K2LaO6I (Fm-3m), neutral iodine vacancy defect, 40-atom supercell, referenced to the pure elements; r2SCAN+rVV10 (remark: doubtful: it includes the strain energy of another functional's geometry); ΔEf: 13.97 eV
Cu4ZnAl3 (Pmma), neutral copper vacancy defect (site 1 of 2), 32-atom supercell, referenced to the pure elements; PET-OMat-S (machine-learned potential); ΔEf: 0.65 eV
SrRh2O6 (P-31m), neutral interstitial strontium, 27-atom supercell, referenced to the pure elements; MS-B86bl (remark: doubtful: it includes the strain energy of another functional's geometry); ΔEf: -3.59 eV
elpasolite cesium sodium lanthanum chloride (Fm-3m), neutral interstitial chlorine, 30-atom supercell, referenced to the pure elements; DFT (PBEsol) (remark: doubtful: the cell's symmetry or starting geometry may have kept it from a lower structure); ΔEf: 1.15 eV
Sr2AlSbO6 (Fm-3m), neutral strontium vacancy defect, 40-atom supercell, referenced to the pure elements; MACE-MPA-0 (machine-learned potential); ΔEf: 7.97 eV
Pd2Cu3 (C2/m), neutral Cu vacancy (site 1 of 2), 30-atom cell, Cu-rich; SevenNet-l3i5 (machine-learned potential); ΔEf: 0.94 eV
ordered GaTe0.5Se0.5 (P-1), neutral tellurium vacancy defect (site 2 of 2), 32-atom supercell, referenced to the pure elements; PET-OMat-S+D3(BJ) (machine-learned potential); ΔEf: 2.40 eV
Hf2Zr2C3 (P-1), neutral zirconium on the hafnium site, 28-atom supercell, referenced to the pure elements; DFT (r2SCAN); ΔEf: 0.09 eV
YGaSe2 (R-3m), neutral selenium on the gallium site, 28-atom supercell, referenced to the pure elements; MS0; ΔEf: 2.49 eV
ScHf5N6 (C2/m), neutral nitrogen vacancy defect (site 1 of 2), 36-atom supercell, referenced to the pure elements; hybrid DFT (HSE06) (remark: doubtful: it includes the strain energy of another functional's geometry); ΔEf: 3.43 eV
Fe5Ge (P-3m1), neutral germanium vacancy defect, iron-rich, 36 atoms/cell; DFT (r2SCAN); ΔEf: 1.79 eV
Ga2AlTe3 (C2/m), neutral xenon interstitial defect, 36-atom supercell, referenced to the pure elements; optB86b-vdW (remark: doubtful: it includes the strain energy of another functional's geometry); ΔEf: 3.17 eV
CeIrAlH2 (P63/mmc), neutral cerium on the aluminum site, 30-atom supercell, referenced to the pure elements; hybrid DFT (HSE06) (remark: doubtful: it includes the strain energy of another functional's geometry); ΔEf: -2.30 eV
Ba2TaO4 (I4/mmm), neutral barium vacancy defect, 35-atom supercell, referenced to the pure elements; hybrid DFT (HSE06) (remark: doubtful: it includes the strain energy of another functional's geometry); ΔEf: -0.27 eV
VWCr2 (Fm-3m), neutral V vacancy, 32-atom cell, from the pure elements; OFR2; ΔEf: 4.59 eV
Ca4IrCu (C2/c), neutral copper vacancy defect, 24-atom supercell, referenced to the pure elements; DFT-LDA (remark: doubtful: it includes the strain energy of another functional's geometry); ΔEf: -0.09 eV
VHf4TaC6 (P1), neutral carbon vacancy defect (next to 4 Hf and 2 V), 36-atom supercell, referenced to the pure elements; mBEEF (remark: doubtful: it includes the strain energy of another functional's geometry); ΔEf: 0.28 eV
ScRu2Ga2 (P4/mbm), neutral scandium on the gallium site, 30-atom supercell, referenced to the pure elements; PET-OMAD-S (machine-learned potential) (remark: doubtful: the cell's symmetry or starting geometry may have kept it from a lower structure); ΔEf: 0.29 eV
Hf3S2SeTe3 (P31m), neutral tellurium vacancy defect, 27-atom supercell, referenced to the pure elements; rVV10; ΔEf: 2.50 eV
Li2HgBr4 (P-42m), neutral bromine vacancy defect, 28-atom supercell, referenced to the pure elements; LAK (remark: doubtful: it includes the strain energy of another functional's geometry); ΔEf: 2.37 eV
Ca2Au3InGa4 (P-4m2), neutral calcium on the gold site (5-fold site), 30-atom supercell, referenced to the pure elements; DFT (r2SCAN); ΔEf: 2.17 eV
YAuSi (P-6m2), neutral Au vacancy, 36-atom cell, from the pure elements; r2SCAN+SOC; ΔEf: 2.45 eV
Ti2VO6 (P42/mnm), neutral oxygen vacancy defect (site 2 of 2), 36-atom supercell, referenced to the pure elements; OFR2 (remark: doubtful: it includes the strain energy of another functional's geometry); ΔEf: 3.73 eV
KMo6S8 (R-3), neutral hydrogen interstitial defect, 30-atom supercell, referenced to the pure elements; MS0 (remark: doubtful: it includes the strain energy of another functional's geometry); ΔEf: 0.01 eV
Ta4CoP (I422), neutral P vacancy, 24-atom cell, from the pure elements; SCAN+rVV10 (remark: doubtful: it includes the strain energy of another functional's geometry); ΔEf: 5.64 eV
TaW3Mo4 (Pmmm), neutral tungsten vacancy defect (site 1 of 2), 32-atom supercell, referenced to the pure elements; DFT (r2SCAN); ΔEf: 3.86 eV
Ba2MgAu3Zn4 (P-4m2), neutral gold vacancy defect (4-fold site), 30-atom supercell, referenced to the pure elements; DFT (PBEsol); ΔEf: 1.78 eV
Ca2Pt4AuSn3 (P-4m2), neutral platinum vacancy defect (site 1 of 3), 30-atom supercell, referenced to the pure elements; MACE-MPA-0 (machine-learned potential); ΔEf: 1.12 eV
Cu2HgSnSe3Te (Cm), neutral tin vacancy defect, 32-atom supercell, referenced to the pure elements; r2SCAN+SOC (remark: doubtful: it includes the strain energy of another functional's geometry); ΔEf: 2.42 eV
Y8NSe3S3 (R-3m), neutral interstitial yttrium, 30-atom supercell, referenced to the pure elements; PET-OMat-S (machine-learned potential); ΔEf: 2.81 eV
LaYAl2 (Fm-3m), neutral Y vacancy, 32-atom cell, from the pure elements; hybrid DFT (HSE06) (remark: doubtful: it includes the strain energy of another functional's geometry); ΔEf: 2.46 eV
Nb2RhCo2 (P4/mbm), neutral cobalt vacancy defect, 30-atom supercell, referenced to the pure elements; DFT (PBEsol); ΔEf: 0.80 eV